Computed values

r2SCAN gives LaRu2GeP (I4mm) a Ge 4s electron count per atom (filled states) of 1.3, a band center ε_4s − EF of occupied Ge states of -9.36 eV, a Ge 4p electron count per atom (filled states) of 2.7, a band center ε_4p − EF of occupied Ge states of -3.59 eV, a P 3p electron count per atom (filled states) of 3.3 and a band center ε_3p − EF of occupied P states of -4.80 eV. r2SCAN+U predicts that Cs2UCl4F2 (P-1) has a Cs 5p electron count per atom (filled states) of 6.0, an occupied Cs 5p band centre relative to the VBM of -7.46 eV, a U 6d electron count per atom (filled states) of 1.4, an occupied U 6d band centre relative to the VBM of -4.02 eV, a U 5f electron count per atom (filled states) of 2.7 and an occupied U 5f band centre relative to the VBM of -0.98 eV. r2SCAN gives Ag3Al4InSr2 (P-4m2) an Ag 4d electron count per atom (filled states) of 9.8, a band center ε_4d − EF of occupied Ag states of -5.43 eV, an In 5s electron count per atom (filled states) of 1.1, a band center ε_5s − EF of occupied In states of -6.16 eV, an In 5p electron count per atom (filled states) of 2.5 and a band center ε_5p − EF of occupied In states of -3.01 eV. r2SCAN+rVV10 gives C5H5CuN3O6 (C2/c) a Cu 3d electron count per atom (filled states) of 9.2, an occupied Cu 3d band centre relative to the VBM of -2.11 eV, a C 2p electron count per atom (filled states) of 2.2, an occupied C 2p band centre relative to the VBM of -5.84 eV, an O 2p electron count per atom (filled states) of 4.7 and an occupied O 2p band centre relative to the VBM of -3.83 eV. r2SCAN gives ordered In0.5Ga1.5Sn (Cmcm) an In 5s electron count per atom (filled states) of 1.2, a band center ε_5s − EF of occupied In states of -4.89 eV, an In 5p electron count per atom (filled states) of 1.6, a band center ε_5p − EF of occupied In states of -3.72 eV, a Ga 4s electron count per atom (filled states) of 1.2 and a band center ε_4s − EF of occupied Ga states of -5.97 eV. r2SCAN+U gives Cu2MnO7Sr2Y (Ima2) an O 2p electron count per atom (filled states) of 5.2 and an occupied O 2p band centre relative to the VBM of -2.87 eV. r2SCAN predicts that PbSnY (Cmcm) has a Sn 5s electron count per atom (filled states) of 1.4, a band center ε_5s − EF of occupied Sn states of -7.25 eV, a Sn 5p electron count per atom (filled states) of 2.7 and a band center ε_5p − EF of occupied Sn states of -2.42 eV. r2SCAN gives Au8In2Mg (Immm) an Au 5d electron count per atom (filled states) of 9.7, a band center ε_5d − EF of occupied Au states of -4.71 eV, an In 5s electron count per atom (filled states) of 1.4, a band center ε_5s − EF of occupied In states of -5.77 eV, an In 5p electron count per atom (filled states) of 2.3 and a band center ε_5p − EF of occupied In states of -3.90 eV. r2SCAN+rVV10 predicts that ordered ZnTe0.5Se0.5 (P-4m2) has a Se 4p electron count per atom (filled states) of 5.2 and an occupied Se 4p band centre relative to the VBM of -2.89 eV. r2SCAN+U+rVV10 predicts that Br5CoCuRb (C2/c) has a Br 4p electron count per atom (filled states) of 5.5 and an occupied Br 4p band centre relative to the VBM of -1.81 eV. r2SCAN predicts that O7P2Pt (P2_1/c) has a Pt 5d electron count per atom (filled states) of 7.6, an occupied Pt 5d band centre relative to the VBM of -3.76 eV, a P 3p electron count per atom (filled states) of 1.1, an occupied P 3p band centre relative to the VBM of -6.36 eV, an O 2p electron count per atom (filled states) of 5.0 and an occupied O 2p band centre relative to the VBM of -4.03 eV. r2SCAN gives Ba2Pd3In4Sn (P-4m2) an In 5p electron count per atom (filled states) of 2.2, a band center ε_5p − EF of occupied In states of -2.51 eV, a Sn 5s electron count per atom (filled states) of 1.3, a band center ε_5s − EF of occupied Sn states of -7.55 eV, a Sn 5p electron count per atom (filled states) of 2.9 and a band center ε_5p − EF of occupied Sn states of -3.01 eV.